gas-phase GeHI2 fragmenting into GeI2 and atomic hydrogen; CCSD(T)//ωB97X-D3(BJ) (remark: not checked against measurements); bond cleavage energy at 0 K 1.50 eV
reaction CaF(g) → Ca(g) + F(g); r²SCAN-D4//ωB97X-D3(BJ) (remark: not checked against measurements); bond cleavage energy at 0 K 5.90 eV
gas-phase SiHFI2 fragmenting into SiHFI and atomic iodine; CCSD(T)//ωB97X-D3(BJ) (remark: not checked against measurements); bond cleavage energy at 0 K 3.12 eV
gas-phase NbF2Cl3 fragmenting into NbFCl3 and atomic fluorine; r²SCAN-D4//ωB97X-D3(BJ) (remark: not checked against measurements); bond cleavage energy at 0 K 5.00 eV
the gas-phase dissociation Mo(NtBu)2(NMe2) → Mo(NtBu)2 + NMe2; B2GP-PLYP-D3(BJ)//ωB97X-D3(BJ) (remark: not checked against measurements; a ground state's spin is unsure); bond cleavage energy at 0 K 3.84 eV
gas-phase dissociation MoMe5 → MoMe4 + CH3; ωB97M-V//ωB97X-D3(BJ) (remark: not checked against measurements); bond cleavage energy at 0 K 1.22 eV
gas-phase NbF5(C2H4) fragmenting into NbF4(C2H4) and atomic fluorine; B2GP-PLYP-D3(BJ)//ωB97X-D3(BJ) (remark: not checked against measurements); bond cleavage energy at 0 K 5.21 eV
the gas-phase dissociation YCl2Br → YClBr + Cl; r²SCAN-D4//ωB97X-D3(BJ) (remark: not checked against measurements); bond cleavage energy at 0 K 5.33 eV
the gas-phase dissociation FeCl2 → FeCl + Cl; PBE0-D3(BJ)//ωB97X-D3(BJ) (remark: not checked against measurements; a ground state's spin is unsure); bond cleavage energy at 0 K 4.64 eV
gas-phase WOBr4 fragmenting into WOBr3 and atomic bromine; B2GP-PLYP-D3(BJ)//ωB97X-D3(BJ) (remark: not checked against measurements); bond cleavage energy at 0 K 2.32 eV
gas-phase dissociation TiCp(OH) → Ti(OH) + Cp; ωB97M-V//ωB97X-D3(BJ) (remark: not checked against measurements; a ground state's spin is unsure); bond cleavage energy at 0 K 4.53 eV
gas-phase dissociation GeMeI → GeI + CH3; PBE0-D3(BJ)//ωB97X-D3(BJ) (remark: not checked against measurements); bond cleavage energy at 0 K 2.57 eV
reaction PdS(g) → Pd(g) + S(g); ωB97M-V//ωB97X-D3(BJ) (remark: not checked against measurements; unsure, as CCSD(T) disagrees); bond cleavage energy at 0 K 2.31 eV
gas-phase GeH2FCl fragmenting into GeH2F and atomic chlorine; ωB97M-V//ωB97X-D3(BJ) (remark: not checked against measurements); bond cleavage energy at 0 K 4.18 eV
gas-phase CH2 fragmenting into CH and atomic hydrogen; CCSD(T)//ωB97X-D3(BJ) (remark: not checked against measurements); bond cleavage energy at 0 K 4.28 eV
gas-phase dissociation Ir(iPr-amd)(CO)2 → Ir(iPr-amd)(CO) + CO, iPr-amd: N,N'-diisopropylacetamidinato; r²SCAN-D4//ωB97X-D3(BJ) (remark: not checked against measurements); bond cleavage energy at 0 K 3.14 eV
reaction SiF(NH3)(g) → SiF(g) + NH3(g); PBE0-D3(BJ)//ωB97X-D3(BJ) (remark: not checked against measurements); bond cleavage energy at 0 K 0.87 eV
gas-phase RuI(CO) fragmenting into Ru(CO) and atomic iodine; B2GP-PLYP-D3(BJ)//ωB97X-D3(BJ) (remark: not checked against measurements; includes a large, rough spin-orbit shift; a ground state's spin is unsure); bond cleavage energy at 0 K 2.39 eV
the gas-phase dissociation YOF → YF + O; ωB97M-V//ωB97X-D3(BJ) (remark: not checked against measurements); bond cleavage energy at 0 K 6.05 eV
the gas-phase dissociation MoO2(OEt) → MoO2 + OEt; PBE0-D3(BJ)//ωB97X-D3(BJ) (remark: not checked against measurements; a structure keeps a stray imaginary mode); bond cleavage energy at 0 K 4.30 eV
the gas-phase dissociation SnH2Cl2 → SnH2Cl + Cl; ωB97M-V//ωB97X-D3(BJ) (remark: not checked against measurements); bond cleavage energy at 0 K 3.89 eV
gas-phase YCl3(CO) fragmenting into YCl2(CO) and atomic chlorine; B2GP-PLYP-D3(BJ)//ωB97X-D3(BJ) (remark: not checked against measurements); bond cleavage energy at 0 K 5.15 eV
gas-phase dissociation Sb(OMe)2 → Sb(OMe) + OCH3; ωB97M-V//ωB97X-D3(BJ) (remark: not checked against measurements); bond cleavage energy at 0 K 2.83 eV
gas-phase dissociation AsEt2 → AsEt + C2H5; B2GP-PLYP-D3(BJ)//ωB97X-D3(BJ) (remark: not checked against measurements); bond cleavage energy at 0 K 2.37 eV